compound	system	theory	remark	result
O vacancy near the interface of SiO₂ on the (0001) and (000-1) faces of 4H-SiC	3.1 Å into the amorphous SiO2 from interface 1, the Si face, (0001), of 4H-SiC against SiO2, total charge 0, reaction: Si-Si + H2 → Si-H + H-Si	DFT-r2SCAN	one path at one site in one model; not checked against measurements	barrier for the forward reaction 1.64 eV; Ea,rev 2.49 eV; ΔE = E_final − E_initial -0.85 eV
O₂Si-back-bonded Si dangling bond near the SiO₂/Si(110) interface	1.4 Å into the amorphous SiO2 from interface 1, total charge 0, reaction: Si• + HF → Si-F + H	HISS	one path at one site in one model; the released atom ends up bonded, not free; more than one step, with one saddle converged; not checked against measurements	barrier for the forward reaction 0.30 eV; Ea,rev 1.46 eV